{"formula": "PtScP", "sg": "F-43m", "xc": "RPA@r2SCAN", "ΔEf [eV atom⁻¹]": -1.10}